First-principles data

Task: estimate the r2SCAN+rVV10 result for CaICl [C2/m].
Answer: average volume per atom 34.1 Å³ per atom

Q: What does r2SCAN meta-GGA give for monoclinic Sr₂ThLi₂Te₅ [C2/m, no. 12]?
A: The average volume per atom is 32.8 Å³ per atom.

Q: What does HSE06 hybrid DFT give for orthorhombic ordered Sn₀.₁₂₅Ge₀.₁₂₅Si₀.₇₅ [Pmm2, no. 25] (at 3 GPa)?
A: The average volume per atom is 21.3 Å³ per atom.

Task: estimate the r2SCAN meta-GGA result for monoclinic TiRu₂CN₂ [Cm, no. 8].
Answer: average volume per atom 10.3 Å³ per atom